DFT results

At the r²SCAN level, tetragonal Cu1 Ga1 Ge1 Zr1 (P4/nmm) shows a density of states within about 0.4 eV of the Fermi level of 0.466 states/eV per atom.

According to PBEsol+DMFT, FeCoPtNi (R3m) has a largest lasting moment of a d shell in the paramagnet of 2.283 μB and a largest instantaneous moment of a d shell of 2.639 μB.

At the r²SCAN level, orthorhombic In1 La3 Pt3 Sn2 (Amm2) shows an elastic Debye temperature of 241.7 K.

According to r²SCAN+rVV10, Fe_Ta (next to 5 Se and 1 Te) in monoclinic ordered TaWSe₃.₅Te₀.₅ (Pm) (1 in 4) (remark: doubtful: the run may have ended in a false, metastable or unconverged electronic or spin state) has a spin polarisation near the Fermi level of 17.80 % and a net spin moment of the cell of 0.986 μB.

According to HSE12, the (11-20) surface of RuRh2Pd (R-3m) (4.0 Å film) has a work function of 4.0 eV.

At the MACE-MPA-0 (machine-learned potential) level, tetragonal Al4 Ni1 Pt1 Ru2 (P4mm) shows a volume of 13 Å³ per atom.

According to LDA, neutral V_Zn (site 1 of 3) in monoclinic Ca1 F8 Zn3 (Cm) (36-atom cell) (remark: doubtful) has a net spin moment of the cell of 0.000 μB.

At the LDA level, the (112̄0) facet of rhombohedral Ba1 I1 Sb1 Sr1 (R3m) (7.3 Å film) shows an electron affinity of 2.4 eV.

At the HSE level, neutral V_Au in monoclinic Au1 Ca1 Zn3 (C2/c) (30-atom cell, from the pure elements) (remark: doubtful: it includes the strain energy of another functional's geometry) shows a formation energy of 1.5 eV.

According to GGA-PBEsol, O substituting for S in Na2BeS2 (C2/c) (1 in 12) (remark: doubtful: it relaxed to a cell whose proportions differ from the given one's by over 8%) has a computed widest gap near the Fermi level of 3.127 eV and a computed gap between filled and empty levels of 3.127 eV.

At the r²SCAN level, neutral V_O (site 3 of 3) in monoclinic In1 La3 O3 (C2/m) (28-atom cell) (remark: doubtful) shows a density of states within about 0.4 eV of the Fermi level of 0.305 states/eV per atom.

According to HSE, Zr_V in tetragonal Ni9 Sc2 V1 (P4/mmm) (1 in 4) has a substitution energy of -1.0 eV.